DFT results

Q: What does HSE12s+SOC give for Al2Cs2P2S (C2/m) (biaxially strained by +2% in the (001) plane, cell otherwise fixed) (remark: without LO-TO splitting)?
A: The highest-frequency Γ mode without LO–TO splitting is 425 cm⁻¹.

Q: What does PBEsol give for Ge3C (R3m)?
A: The density of states N(E) averaged over approximately EF ± 0.2 eV is 0.161 states/eV per atom, the ⟨vF⟩ is 4.304 10⁵ m/s, the isotropic shear modulus μ (Hill approximation) is 49.06 GPa, the Young's modulus (Voigt–Reuss–Hill average) is 124.7 GPa, the single-crystal elastic constant C11 is 138.6 GPa and the single-crystal elastic constant C12 is 57.81 GPa.

Task: estimate the PBEsol result for ZnCu2I4 (P-42m).
Answer: elastic Debye temperature θD 168.0 K

Q: What does SevenNet-l3i5 (machine-learned potential) give for Al3NiRhRu (P4mm)?
A: The isotropic shear modulus μ (Hill approximation) is 55.12 GPa, the Young's modulus (Voigt–Reuss–Hill average) is 151.3 GPa, the single-crystal elastic constant C11 is 278.3 GPa, the single-crystal elastic constant C12 is 170.8 GPa, the single-crystal elastic constant C13 is 159.6 GPa and the single-crystal elastic constant C33 is 249.2 GPa.

Q: What does LDA give for WZr2S2Se4 (P3m1)?
A: The density of states N(E) averaged over approximately EF ± 0.2 eV is 0.288 states/eV per atom.

Task: estimate the r2SCAN result for Ga2LaSi2 (P-3m1).
Answer: room-temperature resistivity 38.3 uOhm cm

Task: estimate the rVV10 result for Mo2PtWS8 (P-6m2).
Answer: lowest Γ-point phonon frequency excluding acoustic modes (imaginary reported as negative) 15.06 cm⁻¹

Task: estimate the r2SCAN+rVV10 result for MgTlO6I (P312) (remark: doubtful).
Answer: hole effective mass mh* harmonically averaged over directions 3.483 m_e